{"compound": "FeLiSSe", "space_group": "P3m1, trigonal", "method": "PET-OMat-S (machine-learned potential)", "shear modulus (Hill average) [GPa]": 5.70, "Young's modulus (Hill average) [GPa]": 16.01, "elastic constant C11 [GPa]": 34.23, "elastic constant C12 [GPa]": 26.85, "elastic constant C13 [GPa]": 20.82, "elastic constant C33 [GPa]": 49.83}
{"compound": "ordered W₀.₅Mo₀.₅Te₂", "system": "ultrathin sheet", "method": "PET-OMat-S (machine-learned potential)", "formation energy [eV/atom]": -0.18}
{"compound": "Sn₃TiS₄Se₄", "space_group": "C2/m, monoclinic", "method": "PET-OMAD-S (machine-learned potential)", "bulk modulus [GPa]": 36}
{"compound": "MnSiO₄", "space_group": "Cmmm, orthorhombic", "system": "Fe_Mn, 1 of 6 replaced", "method": "DFT (PBE)", "net spin moment of the cell [μB]": 1, "largest spin moment on one atom [μB]": 2.597}